Simulation summary

Compound & Symmetry & System & Functional & Remark & Average in-plane stress (tensile positive) [GPa] \\
\hline
tetragonal tungstia & P$\bar{4}$2$_{1}$m & ε$_{biax}$ = -2.25% in the (100) plane, all other strains zero & r2SCAN & - & 1.829 \\
rhombohedral barium bismuth oxide & - & ε$_{biax}$ = +2.25% in the (11$\bar{2}$0) plane, all other strains zero & PET-MAD-S 1.6 (machine-learned potential) & - & 5.107 \\
triclinic Ba2 S1 Se1 Te2 & P1 & (001) biaxial strain, ε = -2.4% & PBEsol & - & -1.288 \\
GaAl3N3As & P3m1 & -2.4% biaxial strain in the (0001) plane & r2SCAN & doubtful: the k-mesh, or the interpolation on it, may be too coarse & -4.154 \\
monoclinic Ag1 Cu1 Ge1 S2 Te1 & Cm & ε$_{biax}$ = +3% in the (010) plane, all other strains zero & r2SCAN & - & 3.678 \\
Sn4Ge7Si & P3m1 & -3% biaxial strain in the (0001) plane, other dimensions held & HSE06 & - & -4.786 \\
orthorhombic Ba2 Bi3 P1 Zn4 & C222 & (001) biaxial strain, ε = -1.5% & PBEsol & - & -1.777 \\
trigonal In4 N2 P1 Sb1 & P3m1 & (0001) biaxial strain, ε = -1% & GAM & - & -0.962 \\